Calculations on an O atom (in HO2; bonded to O, and to Sn of the surface; accepting an H bond from O) of the adsorbed product of the step OH* + H2O2 → OOH* + H2O on hydroxylated rutile SnO2(110) (OH_t 4.7 nm⁻², OH_br 4.7 nm⁻²) (coverage 0.78 per nm²) with r2SCAN+rVV10 (remark: the product may have lower forms) yield a bond length O-O of 1.45 Å, a bond length O-Sn (to the surface) of 2.05 Å, a hydrogen-bond length from H to its acceptor (accepted from O) of 2.24 Å and a height above the adsorbate-free surface's top heavy atom of 0.1 Å. Calculations on breakdown of HCOOH* into HCO* and OH* on an Ir(111) surface carrying a preadsorbed Cl layer of 7.8 atoms per nm² (1.03 nm² cell) with rev-vdW-DF2 (remark: the layer rearranges into a higher form than its reference, and a lower one may exist; the search may have missed a lower arrangement of the layer) yield a C-O distance in the transition state (breaking bond) of 2.04 Å, a magnitude of the transition state's imaginary frequency (rigid slab) of 210 cm-1, a net Bader charge on the adsorbate in the transition state of -0.49 e and a zero-point correction to the forward barrier of -0.05 eV. Calculations on a Zn atom (neighbours O at 2.05, 2.05, 2.06 and 2.37 Å; H at 1.68 Å; nearest metal Ga at 2.92 Å; 1.68 Å from the defect) at an O vacancy holding one H (charge 0; as H on metal; the missing O was bonded to 1 In, 1 Ga and 1 Zn; nearest metals Ga at 1.8 Å, Zn at 2.2 Å, In at 2.5 Å, Zn at 3.2 Å and Ga at 3.2 Å) in amorphous indium gallium zinc oxide with an atomic ratio of In:Ga:Zn = 1:2:1 with HSE06 on r2SCAN geometries (remark: not checked against measurements; a learned potential made the glass; the isotropic part lacks core polarization; this form is never the stable one in HSE06) yield an isotropic ⁶⁷Zn hyperfine coupling of 42.2 MHz, a principal ⁶⁷Zn hyperfine value (smallest in size) of 40.7 MHz, a principal ⁶⁷Zn hyperfine value (middle in size) of 40.8 MHz and a principal ⁶⁷Zn hyperfine value (largest in size) of 45.2 MHz. With rev-vdW-DF2, we obtain for SiHCl3 adsorbed on Si-terminated PtSi(011) (axes b < a < c) precovered with 5.1 F per nm² (1.58 nm² cell) a longest Cl-Si bond length within the adsorbate of 2.05 Å and a Si-H bond length within the adsorbate of 1.47 Å. With optB88-vdW//rev-vdW-DF2, we obtain for the elementary step AlH2Br* + * → AlH2* + Br* on W(110) (remark: the same calculation in rev-vdW-DF2 missed its lab check) an activation barrier from the adsorbed reactant of 0.47 eV and an energy of the transition state relative to the gas-phase reactant of -2.82 eV. Calculations on Hf on Al's site next to Si on Al's site in wurtzite AlN (P63mc) (charge 0) with r2SCAN (remark: such values missed their lab check) yield an initial-state N 1s binding-energy shift from the perfect crystal (one atom 3.4 Å from the defect's centre, the 3rd highest in value of 3 sorts there) of -0.10 eV, an initial-state N 1s binding-energy shift from the perfect crystal (one atom 3.4 Å from the defect's centre, the 2nd highest in value of 3 sorts there) of 0.19 eV, an initial-state N 1s binding-energy shift from the perfect crystal (one atom 3.4 Å from the defect's centre, the highest in value of 3 sorts there) of 0.39 eV and an initial-state N 1s binding-energy shift from the perfect crystal (one atom 4.2 Å from the defect's centre) of -0.14 eV. Calculations on the band of the O-H stretch of weakly hydrogen-bonded OH bonded to Si (2 modes per cell) at the reacting site after the step Ta-O-H* + HfCl4 → Ta-O-HfCl3* + HCl (earlier: TaCl5 binds at O-H and loses Cl as HCl, then H2O replaces the grafted group's Cl with OH, releasing HCl (four times)) on hydroxylated (101) face of α-cristobalite SiO2 with 4.9 OH nm⁻² present as single silanols (1.6 nm² cell) with rev-vdW-DF2 (remark: not checked against measurements; the product may have lower forms) yield an infrared intensity (per cell, field normal to the surface) of 93 km/mol. Calculations on a substitutional Y impurity at the Hf site next to a substitutional La impurity at the Zr site in HfZrO4 (Pc) (polar orthorhombic phase, Hf and Zr in alternate (001) planes, charge -1, spin 1/2, about C1 symmetry, nucleus: Hf with 7 O at 2.02 to 2.27 Å, 4.01 Å from the atom with the most spin) with DD-PBE0 on HSE06 geometries (remark: this charge is never the stable one; the isotropic part lacks core polarization) yield an isotropic ¹⁷⁷Hf hyperfine coupling a of 12.3 MHz and an axial ¹⁷⁷Hf hyperfine coupling b (A∥ = a + 2b) of 4.92 MHz.